## a single Co adatom on Ta(110) with Pt in a quarter of its top layer
r2SCAN+rVV10 results
remark: the added element's arrangement is assumed
shortest distance to an Ta atom at the most stable adsorption site: 2.43 Å
vertical distance above the outermost atom of the clean surface, at the minimum-energy site: 1.44 Å
Bader charge at the most stable site: -0.33 e
abs(μ_spin) on the adatom (Hirshfeld, lowest site): 1.82 μ_B

## single Na atom adsorbed on the bare Ta-terminated θ-TaN(0001) surface
rev-vdW-DF2 results
shortest distance to an Ta atom at the most stable adsorption site: 3.28 Å
vertical distance above the outermost atom of the clean surface, at the minimum-energy site: 2.80 Å
Bader charge at the most stable site: 0.77 e
abs(μ_spin) on the adatom (Hirshfeld, lowest site): 0.00 μ_B